Simulation summary

Compound & Space group & Method & Remark & Formation energy per atom [eV per atom] \\
\hline
Al$_{2}$Ga$_{3}$As$_{3}$P$_{2}$ & Cm, monoclinic & DFT-LDA & - & -0.41 \\
WNbSe$_{4}$ & Cm, monoclinic & DFT-LDA & doubtful: it includes the strain energy of another functional's geometry & -0.74 \\
BiSbTe$_{3}$ & R3m, rhombohedral & PBE+D3 & doubtful: it includes the strain energy of another functional's geometry & -0.18 \\
BiIn$_{4}$P$_{3}$ & I4mm, tetragonal & DFT (PBE) & - & 0.14 \\
rock-salt SrTe & Fm-3m & PET-OMat-S (machine-learned potential) & - & -1.75 \\
InScN$_{2}$ & R-3m, rhombohedral & r2SCAN meta-GGA & doubtful: it includes the strain energy of another functional's geometry & -1.04 \\
BeCoNiGe & F-43m & DFT (PBE) & doubtful: it includes the strain energy of another functional's geometry & -0.27 \\
TiZr$_{2}$HfO$_{8}$ & I-4, tetragonal & SevenNet-0 (machine-learned potential) & - & -3.33 \\
AlGaSiO$_{5}$ & Pc, monoclinic & r2SCAN meta-GGA & - & -2.81 \\
InYN$_{2}$ & P4/mmm, tetragonal & RPBE & doubtful: it includes the strain energy of another functional's geometry & -0.51 \\
SiGe2N4 & Imma & RPBE & doubtful: it includes the strain energy of another functional's geometry & -0.04 \\
Ti4Si3Ge & Pmmm & SCAN & doubtful: it includes the strain energy of another functional's geometry & -0.52 \\
CoMnSeTe & P3m1, trigonal & MACE-MPA-0 (machine-learned potential) & - & -0.16 \\
AgAsO$_{3}$ & C2/c, monoclinic & PBE+D3 & doubtful: it includes the strain energy of another functional's geometry & -0.84 \\
AuScGe & F-43m, cubic & PBE+rVV10L & doubtful: it includes the strain energy of another functional's geometry & -0.70 \\
Li$_{4}$C$_{2}$P$_{3}$N & Amm2, orthorhombic & DFT (PBEsol) & - & -0.12 \\